Simulation summary

| Compound | Space group | Method | Formation energy per atom [eV/atom] |
|---|---|---|---|
| Rh7Sn | Fm-3m | r²SCAN | -0.14 |
| Zr2Sc2GeS8 | C2/m, no. 12 | r²SCAN | -1.68 |